DFT results

CuAl3As2Se2 in P-4m2 by r2SCAN with spin–orbit coupling (remark: The undoped crystal's own electrons and holes change the coefficient by 10 μV/K or more up to 10¹⁸ per cm³ at 900 K, and the second set's often at heavier doping and lower temperature too. Those values hang on the gap, and on giving electrons and holes the same relaxation time. r2SCAN usually makes a gap too narrow. HSE06 gives these bands a gap of 1.97 eV) => undoped conductivity over relaxation time (a, 600 K) 2.7e-05 ×10¹⁸ per Ω m s, undoped conductivity over relaxation time (c, 600 K) 7.6e-06 ×10¹⁸ per Ω m s
monoclinic Ba3Si4P6 in P2_1/m by r2SCAN with spin–orbit coupling (remark: The undoped crystal's own electrons and holes change the coefficient by 10 μV/K or more up to 10¹⁹ per cm³ at 900 K, and the second set's often at heavier doping and lower temperature too. Those values hang on the gap, and on giving electrons and holes the same relaxation time. r2SCAN usually makes a gap too narrow. HSE06 gives these bands a gap of 1.08 eV) => undoped conductivity over relaxation time (300 K) 2.3e-06 ×10¹⁸ per Ω m s
rhombohedral BiSb3Te6 in R-3m by r2SCAN with spin–orbit coupling (remark: The undoped crystal's own electrons and holes change the coefficient by 10 μV/K or more up to 10¹⁸ per cm³ at 300 K, up to 10¹⁹ at 600 K and up to 10²⁰ at 900 K, and the second set's often at heavier doping and lower temperature too. Those values hang on the gap, and on giving electrons and holes the same relaxation time. r2SCAN usually makes a gap too narrow. HSE06 gives these bands a gap of 0.14 eV) => undoped conductivity over relaxation time (c, 600 K) 1.2 ×10¹⁸ per Ω m s
orthorhombic AgYSe2 in P2_12_12_1 by HSE06 with spin–orbit coupling => undoped conductivity over relaxation time (900 K) 1.7e-05 ×10¹⁸ per Ω m s
triclinic CuC2NH2Br in P-1 by HSE06 with spin–orbit coupling => undoped conductivity over relaxation time (best conducting, 900 K) 7.8e-05 ×10¹⁸ per Ω m s, undoped conductivity over relaxation time (second, 900 K) 2.8e-05 ×10¹⁸ per Ω m s, undoped conductivity over relaxation time (third, 900 K) 2.6e-06 ×10¹⁸ per Ω m s
Ca5P3F in P63/mcm by HSE06 with spin–orbit coupling => undoped conductivity over relaxation time (a, 900 K) 0.0013 ×10¹⁸ per Ω m s, undoped conductivity over relaxation time (c, 900 K) 0.0036 ×10¹⁸ per Ω m s
MoSeS in P-6m2 by r2SCAN with spin–orbit coupling (remark: The undoped crystal's own electrons and holes change the coefficient by 10 μV/K or more up to 10¹⁸ per cm³ at 600 K and up to 10¹⁹ at 900 K, and the second set's often at heavier doping and lower temperature too. Those values hang on the gap, and on giving electrons and holes the same relaxation time. r2SCAN usually makes a gap too narrow. HSE06 gives these bands a gap of 0.97 eV) => undoped conductivity over relaxation time (a, 300 K) 1.5e-05 ×10¹⁸ per Ω m s, undoped conductivity over relaxation time (c, 300 K) 3.8e-06 ×10¹⁸ per Ω m s
rhombohedral CrLa6O12 in R-3 by HSE06 with spin–orbit coupling (remark: The holes are so heavy that they may hop rather than move in bands, which the calculation assumes) => undoped conductivity over relaxation time (900 K) 3.2e-05 ×10¹⁸ per Ω m s
orthorhombic Sr4AsNTe in Cmcm by r2SCAN with spin–orbit coupling (remark: The undoped crystal's own electrons and holes change the coefficient by 10 μV/K or more up to 10¹⁹ per cm³ at 900 K, and the second set's often at heavier doping and lower temperature too. Those values hang on the gap, and on giving electrons and holes the same relaxation time. r2SCAN usually makes a gap too narrow. HSE06 gives these bands a gap of 1.13 eV) => undoped conductivity over relaxation time (300 K) 3.4e-06 ×10¹⁸ per Ω m s
monoclinic Mo2CuSbO8 in C2/c by r2SCAN with spin–orbit coupling (remark: The undoped crystal's own electrons and holes change the coefficient by 10 μV/K or more up to 10¹⁹ per cm³ at 600 K and up to 10²⁰ at 900 K, and the second set's often at heavier doping and lower temperature too. Those values, of which some even have their sign reversed, hang on the gap, and on giving electrons and holes the same relaxation time. r2SCAN usually makes a gap too narrow. HSE06 gives these bands a gap of 1.51 eV; The holes are so heavy that they may hop rather than move in bands, which the calculation assumes) => undoped conductivity over relaxation time (third, 600 K) 0.0019 ×10¹⁸ per Ω m s, undoped conductivity over relaxation time (third, 900 K) 0.030 ×10¹⁸ per Ω m s
rhombohedral As2Te2S in R-3m by r2SCAN with spin–orbit coupling (remark: The undoped crystal's own electrons and holes change the coefficient by 10 μV/K or more up to 10¹⁸ per cm³ at 600 K and up to 10¹⁹ at 900 K, and the second set's often at heavier doping and lower temperature too. Those values hang on the gap, and on giving electrons and holes the same relaxation time. r2SCAN usually makes a gap too narrow. HSE06 gives these bands a gap of 0.81 eV) => undoped conductivity over relaxation time (a, 300 K) 3.4e-05 ×10¹⁸ per Ω m s, undoped conductivity over relaxation time (c, 300 K) 1.1e-05 ×10¹⁸ per Ω m s
orthorhombic BeZnTe2 in Pmn2_1 by r2SCAN with spin–orbit coupling => undoped conductivity over relaxation time (900 K) 2.3e-05 ×10¹⁸ per Ω m s
β-HgS in F-43m by HSE06 with spin–orbit coupling => undoped conductivity over relaxation time (300 K) 0.0015 ×10¹⁸ per Ω m s, undoped conductivity over relaxation time (600 K) 0.13 ×10¹⁸ per Ω m s, undoped conductivity over relaxation time (900 K) 0.68 ×10¹⁸ per Ω m s
Nd2Ti2O5S2 in I4/mmm by r2SCAN with spin–orbit coupling (remark: The undoped crystal's own electrons and holes change the coefficient by 10 μV/K or more up to 10¹⁸ per cm³ at 900 K, and the second set's often at heavier doping and lower temperature too. Those values hang on the gap, and on giving electrons and holes the same relaxation time. r2SCAN usually makes a gap too narrow. In the DFT code and without spin-orbit coupling, HSE06 gives these bands a gap of 2.03 eV) => undoped conductivity over relaxation time (c, 900 K) 0.00019 ×10¹⁸ per Ω m s
PtGeS3 in C2/m by HSE06 with spin–orbit coupling => undoped conductivity over relaxation time (900 K) 1.8e-05 ×10¹⁸ per Ω m s
GeSi2S6 in C2/c by r2SCAN with spin–orbit coupling => undoped conductivity over relaxation time (best conducting, 900 K) 3.2e-05 ×10¹⁸ per Ω m s, undoped conductivity over relaxation time (second, 900 K) 1.2e-05 ×10¹⁸ per Ω m s, undoped conductivity over relaxation time (third, 900 K) 5.9e-06 ×10¹⁸ per Ω m s
cubic PbYb3O in Pm-3m by HSE06 with spin–orbit coupling => undoped conductivity over relaxation time (300 K) 0.54 ×10¹⁸ per Ω m s, undoped conductivity over relaxation time (600 K) 4.3 ×10¹⁸ per Ω m s, undoped conductivity over relaxation time (900 K) 9.5 ×10¹⁸ per Ω m s
half-Heusler PtTiGe by HSE06 with spin–orbit coupling => undoped conductivity over relaxation time (900 K) 0.0015 ×10¹⁸ per Ω m s
BiPdSbO6 in P-31c by r2SCAN with spin–orbit coupling (remark: The undoped crystal's own electrons and holes change the coefficient by 10 μV/K or more up to 10¹⁸ per cm³ at 900 K, and the second set's often at heavier doping and lower temperature too. Those values hang on the gap, and on giving electrons and holes the same relaxation time. r2SCAN usually makes a gap too narrow. HSE06 gives these bands a gap of 2.10 eV) => undoped conductivity over relaxation time (a, 600 K) 2.3e-05 ×10¹⁸ per Ω m s, undoped conductivity over relaxation time (c, 600 K) 4.8e-05 ×10¹⁸ per Ω m s
monoclinic AlLa2N3 in C2/c by r2SCAN with spin–orbit coupling => undoped conductivity over relaxation time (900 K) 4e-05 ×10¹⁸ per Ω m s
tetragonal Cu2AgSbSe4 in I-42m by HSE06 with spin–orbit coupling => undoped conductivity over relaxation time (a, 300 K) 0.0048 ×10¹⁸ per Ω m s, undoped conductivity over relaxation time (a, 600 K) 0.18 ×10¹⁸ per Ω m s, undoped conductivity over relaxation time (a, 900 K) 0.76 ×10¹⁸ per Ω m s, undoped conductivity over relaxation time (c, 300 K) 0.0060 ×10¹⁸ per Ω m s, undoped conductivity over relaxation time (c, 600 K) 0.21 ×10¹⁸ per Ω m s, undoped conductivity over relaxation time (c, 900 K) 0.83 ×10¹⁸ per Ω m s
Sn2P2S6 in P21/c by r2SCAN with spin–orbit coupling => undoped conductivity over relaxation time (best conducting, 900 K) 0.00011 ×10¹⁸ per Ω m s, undoped conductivity over relaxation time (second, 900 K) 2.8e-05 ×10¹⁸ per Ω m s, undoped conductivity over relaxation time (third, 900 K) 2.5e-05 ×10¹⁸ per Ω m s
Tl3SbS4 in P-1 by HSE06 with spin–orbit coupling => undoped conductivity over relaxation time (best conducting, 900 K) 8.1e-05 ×10¹⁸ per Ω m s, undoped conductivity over relaxation time (second, 900 K) 6e-05 ×10¹⁸ per Ω m s, undoped conductivity over relaxation time (third, 900 K) 5.7e-05 ×10¹⁸ per Ω m s
Ca3PbH2 in Cmcm by r2SCAN with spin–orbit coupling (remark: The undoped crystal's own electrons and holes change the coefficient by 10 μV/K or more up to 10¹⁸ per cm³ at 300 K, up to 10¹⁹ at 600 K and up to 10¹⁹ at 900 K, and the second set's often at heavier doping and lower temperature too. Those values hang on the gap, and on giving electrons and holes the same relaxation time. r2SCAN usually makes a gap too narrow. HSE06 gives these bands a gap of 0.26 eV) => undoped conductivity over relaxation time (a, 600 K) 0.77 ×10¹⁸ per Ω m s
rhombohedral ZnGeAsP in R3m by HSE06 with spin–orbit coupling => undoped conductivity over relaxation time (300 K) 0.66 ×10¹⁸ per Ω m s, undoped conductivity over relaxation time (600 K) 2.0 ×10¹⁸ per Ω m s, undoped conductivity over relaxation time (900 K) 4.2 ×10¹⁸ per Ω m s
BaSr4Te5 in I4/mmm by HSE06 with spin–orbit coupling => undoped conductivity over relaxation time (900 K) 2e-05 ×10¹⁸ per Ω m s
WMo3Se8 in P-6m2 by r2SCAN with spin–orbit coupling (remark: The undoped crystal's own electrons and holes change the coefficient by 10 μV/K or more up to 10¹⁸ per cm³ at 900 K, and the second set's often at heavier doping and lower temperature too. Those values hang on the gap, and on giving electrons and holes the same relaxation time. r2SCAN usually makes a gap too narrow) => undoped conductivity over relaxation time (600 K) 0.00073 ×10¹⁸ per Ω m s, undoped conductivity over relaxation time (900 K) 0.029 ×10¹⁸ per Ω m s
full-Heusler TiFe2Si by HSE06 with spin–orbit coupling => undoped conductivity over relaxation time (900 K) 9.9e-05 ×10¹⁸ per Ω m s
orthorhombic FeP4 (iron tetraphosphide) in C222_1 by HSE06 with spin–orbit coupling => undoped conductivity over relaxation time (a, 900 K) 0.00012 ×10¹⁸ per Ω m s, undoped conductivity over relaxation time (b, 900 K) 0.00013 ×10¹⁸ per Ω m s, undoped conductivity over relaxation time (c, 900 K) 9.9e-05 ×10¹⁸ per Ω m s
monoclinic NaAsS2 in P2_1/c by HSE06 with spin–orbit coupling => undoped conductivity over relaxation time (900 K) 3.1e-05 ×10¹⁸ per Ω m s
CaCuScTe3 in P21/m by HSE06 with spin–orbit coupling => undoped conductivity over relaxation time (best conducting, 300 K) 4.1e-06 ×10¹⁸ per Ω m s, undoped conductivity over relaxation time (second, 300 K) 2.4e-06 ×10¹⁸ per Ω m s, undoped conductivity over relaxation time (third, 300 K) 8e-07 ×10¹⁸ per Ω m s
trigonal MoW2S6 in P3m1 by HSE06 with spin–orbit coupling => undoped conductivity over relaxation time (a, 600 K) 1.4e-05 ×10¹⁸ per Ω m s, undoped conductivity over relaxation time (c, 600 K) 1.3e-06 ×10¹⁸ per Ω m s, undoped conductivity over relaxation time (c, 900 K) 0.00018 ×10¹⁸ per Ω m s